Calculated properties

Compound, System, Functional, Remark, Shortest bond length O-Al [Å], Longest bond length O-Al [Å]
clean α-Al2O3(0001) slab, "surface O atom (bonded to 4 Al; level with the adsorbate-free surface's top heavy atom) beside reacted NF3 (split into NO (with O from the slab, with no bond to the surface) and 3 × F (on Al)), coverage 0.73 per nm²", r2SCAN+rVV10, other products may be lower, 1.73, 2.12